First-principles data

When a neutral selenium-on-tungsten antisite (site 2 of 3) in TaW3S5Se3 (Cm) (24-atom simulation cell) is calculated with MS-PBEl, the density of states within about 0.4 eV of the Fermi level is 0.174 states/eV per atom.

When Mg3Zr (P4/mmm) is calculated with PBEsol, the density of states within about 0.4 eV of the Fermi level is 0.609 states/eV per atom.

When lead substituting for bismuth in PtPdAuBi (F-43m) (1/8 substitution) is calculated with HSE06 (remark: doubtful), the density of states within about 0.4 eV of the Fermi level is 0.270 states/eV per atom.

When sulfur substituting for nitrogen in V4CP2N (P-3m1) (1/4 substitution) is calculated with HSE06, the density of states within about 0.4 eV of the Fermi level is 0.306 states/eV per atom.